{"formula": "Sc4MgAgZn2", "sg": "R-3m", "xc": "DFT (r2SCAN)", "first-neighbor distance r(Sc–Ag) [Å]": 2.85, "first-neighbor distance r(Sc–Zn) [Å]": 2.87, "first-neighbor distance r(Sc–Mg) [Å]": 2.99}
{"formula": "Cd2CaCs2Se4", "sg": "No. 12", "xc": "r2SCAN+rVV10", "first-neighbor distance r(Cd–Se) [Å]": 2.58, "first-neighbor distance r(Ca–Se) [Å]": 2.97, "first-neighbor distance r(Cs–Se) [Å]": 3.66}
{"formula": "RbCsGeOS2", "sg": "No. 12", "xc": "r2SCAN+rVV10", "first-neighbor distance r(Ge–O) [Å]": 1.84, "first-neighbor distance r(Ge–S) [Å]": 2.15, "first-neighbor distance r(Rb–S) [Å]": 3.24, "first-neighbor distance r(Cs–O) [Å]": 3.25}
{"formula": "RuLa5Se4", "sg": "No. 87", "xc": "r2SCAN+rVV10", "first-neighbor distance r(La–Ru) [Å]": 2.77, "first-neighbor distance r(La–Se) [Å]": 3.02}
{"formula": "La3Ga2Si3", "sg": "Cmcm", "xc": "DFT (r2SCAN)", "d_NN(Si–Si) [Å]": 2.32, "first-neighbor distance r(Ga–Si) [Å]": 2.47, "first-neighbor distance r(La–Si) [Å]": 3.05, "first-neighbor distance r(La–Ga) [Å]": 3.14}
{"formula": "SrAgGaAl2", "sg": "Imm2", "xc": "DFT (r2SCAN)", "first-neighbor distance r(Ga–Al) [Å]": 2.58, "first-neighbor distance r(Ag–Al) [Å]": 2.63, "first-neighbor distance r(Sr–Ga) [Å]": 3.34}
{"formula": "Pd9TaSc2", "sg": "No. 123", "xc": "DFT (r2SCAN)", "d_NN(Pd–Pd) [Å]": 2.74, "first-neighbor distance r(Ta–Pd) [Å]": 2.74, "first-neighbor distance r(Sc–Pd) [Å]": 2.76}
{"formula": "ZnKPS4", "sg": "No. 11", "xc": "r2SCAN+rVV10", "first-neighbor distance r(P–S) [Å]": 2.05, "first-neighbor distance r(Zn–S) [Å]": 2.29, "first-neighbor distance r(K–S) [Å]": 3.27}